Calculated properties

zincblende BP, As<sub>i</sub>, q = +1
functional: DFT-HSE06
remark: from a small supercell, whose images affect the defect strongly
on-site force constant of As (softest direction): 11.1 eV/Å²
on-site force constant of As (intermediate direction): 15.2 eV/Å²
on-site force constant of As (stiffest direction): 36.0 eV/Å²